First-principles data

amorphous InGaZnO<sub>4</sub>, O atom (bonded to 1 In, 1 Ga and 2 Zn; 3.30 Å from the defect) at interstitial H (charge +1; as a hydroxyl; nearest metals In at 2.6 Å, In at 2.7 Å, Ga at 3.0 Å, Ga at 3.0 Å and Zn at 3.4 Å) by DFT-r2SCAN (remark: such values missed their lab check; a learned potential made the glass) => ¹⁷O C_Q 3.69 MHz, quadrupole asymmetry parameter η 0.47